{"compound": "Cd5PoS4", "space_group": "I-4m2", "method": "r2SCAN+rVV10", "conduction-band effective mass parallel to the ab plane [m0]": 0.084, "electron effective mass along c [m0]": 0.12}
{"compound": "CaBr2·2H2O", "space_group": "C2/m", "method": "r2SCAN+rVV10", "electron effective mass me* at 19° to [101] [m0]": 0.37, "electron effective mass along b [m0]": 0.38, "electron effective mass me* at 16° to [10−1] [m0]": 0.46}
{"compound": "Na2NpRhSe4", "space_group": "P2/m", "method": "DFT (r2SCAN)", "electron effective mass along b [m0]": 0.47, "electron effective mass at 8° from the a axis [m0]": 0.78, "electron effective mass me* at 8° from the (001) normal [m0]": 1.0}
{"compound": "KGdTa2O7", "space_group": "P4/mmm", "method": "DFT (r2SCAN)", "conduction-band effective mass parallel to the ab plane [m0]": 0.37}
{"compound": "FeGe2NaO6", "space_group": "C2/c", "method": "r2SCAN+U", "electron effective mass me* at 21° to [101] [m0]": 21}
{"compound": "Tl2MgCl3F", "space_group": "Immm", "method": "r2SCAN+rVV10", "electron effective mass along the a axis [m0]": 0.21, "electron effective mass along b [m0]": 0.34, "electron effective mass along c [m0]": 33}
{"compound": "BaCuO3Sr", "space_group": "Imm2", "method": "DFT (r2SCAN)", "electron effective mass along b [m0]": 0.54}
{"compound": "K2LiCoH6", "space_group": "P-3m1", "method": "DFT (r2SCAN)", "conduction-band effective mass parallel to the ab plane [m0]": 1.3, "electron effective mass along c [m0]": 0.88}
{"compound": "FeO5Se2", "space_group": "C2/c", "method": "r2SCAN+U", "electron effective mass along a direction 16° from [001] [m0]": 2.5, "electron effective mass along b [m0]": 6.9, "electron effective mass m* along a direction tilted 16° from the reciprocal axis a* [m0]": 7.7}
{"compound": "BiMgO6Pa", "space_group": "P312", "method": "DFT (r2SCAN)", "conduction-band effective mass parallel to the ab plane [m0]": 3.8, "electron effective mass along c [m0]": 1.1}
{"compound": "AmFI", "space_group": "P4/nmm", "method": "r2SCAN+rVV10", "conduction-band effective mass parallel to the ab plane [m0]": 0.88, "electron effective mass along c [m0]": 0.59}
{"compound": "Cl12NP2Ta", "space_group": "C2/c", "method": "r2SCAN+rVV10", "electron effective mass me* at 16° to [10−1] [m0]": 3.3, "electron effective mass me* at 10° to [101] [m0]": 5.5, "electron effective mass along b [m0]": 8.6}
{"compound": "Cl5OReTl2", "space_group": "I4mm", "method": "r2SCAN+rVV10", "conduction-band effective mass parallel to the ab plane [m0]": 2.3, "electron effective mass along c [m0]": 2.1}
{"compound": "BaCl2Hg2O2", "space_group": "P4/mbm", "method": "DFT (r2SCAN)", "conduction-band effective mass parallel to the ab plane [m0]": 0.36, "electron effective mass along c [m0]": 0.56}
{"compound": "Bi2ClErO4", "space_group": "P4/mmm", "method": "DFT (r2SCAN)", "conduction-band effective mass parallel to the ab plane [m0]": 0.25, "electron effective mass along c [m0]": 0.44}
{"compound": "O2RbSb", "space_group": "C2/c", "method": "DFT (r2SCAN)", "electron effective mass along b [m0]": 0.66, "electron effective mass along [10−1] [m0]": 0.90, "electron effective mass me* at 22° from the (001) normal [m0]": 1.8}